formula & space group & system & method & remark & result \\
\hline
CuAl2 & I4/mcm & Zn migration by the vacancy mechanism, on Al's site, paired with a vacancy of Al & optB86b-vdW on r2SCAN geometries & not checked against measurements; activation energies built on it missed their lab check & migration barrier within the (110) plane 0.65 eV; upper bound on the 3D migration barrier 0.84 eV; E$_{saddle}$,max (solute hops) − E$_{min}$ (solute–vacancy pair) 0.47 eV \\
cubic Y2O3 & Ia-3 & Cl on O's site, in its lowest form at each charge & DD-r2SCAN & the supercell may bias an open shell's anisotropy; not checked against measurements & lowest (most negative or least positive) strain derivative of the formation energy among defect orientations, (001) biaxial tension, charge state -1, Fermi level at the valence band maximum -184 meV/%; maximum dE_f/dε over defect orientations for biaxial tensile strain in the (001) plane, q = -1, E$_{F}$ at the VBM -122 meV/%; strain derivative of the defect formation energy for uniaxial stress along [110] (tensile strain positive), charge state -1, E$_{F}$ at the VBM, minimum over defect orientations -127 meV/%; strain coefficient of the formation energy (tension positive) for uniaxial loading along [110] with free lateral relaxation, most positive over orientations, charge -1, Fermi level at E$_{V}$ -22 meV/% \\
a C vacancy near the interface of SiO2 on the polar faces of 4H-SiC & - & 5.8 Å into the 4H-SiC from interface 2, the C face, (000-1), of 4H-SiC against SiO2, at a site bonded to 4 Si & HISS & one site in one model; the same calculation in HSE06 missed its lab check & effective electron correlation energy, U_eff, of the defect in charge state +1 0.10 eV; effective electron correlation energy, U_eff, of the defect in charge state 0 1.16 eV; effective electron correlation energy, U_eff, of the defect in charge state -1 -0.13 eV \\
Cl at an interstitial site in amorphous In-Ga-Zn oxide (In:Ga:Zn = 3:2:1 at. ratio) & - & position occupied in the -1 charge state by chloride, with In–Cl bond distances of 2.59 and 2.86 Å, ε$_{F}$ at the CBM, Cl chemical potential taken from ½Cl$_{2}$ & DD-PBE0 & a learned potential made the glass; not checked against measurements; one site in one model; includes a lasting rearrangement of the glass & energy required to form the defect in charge state -1 -0.47 eV \\